At the transition-state theory on r2SCAN+rVV10 (no better than guessing on published processes) level, the initial uptake of HfCl4 after the inhibitor aniline (100 Pa; a full layer wherever it stays) on bare NiSi(010), in the setting Pnma, whose b is the shortest axis versus amorphous SiO2 with 4.1 OH per nm² (precursor pressure of 10 Pa) (remark: this method missed its lab check on sticking probabilities; first steps on ideal surfaces, not a film's selectivity; one patch of a glass that a learned potential made; the slab has a lower form; this approach missed its lab check on selectivity; uptake on NiSi(010) is rough) shows a log10 of the uptake rate on NiSi(010) over that on SiO2 at 250 °C of -14.2 and a log10 of the uptake rate on NiSi(010) over that on SiO2 at 350 °C of -12.6.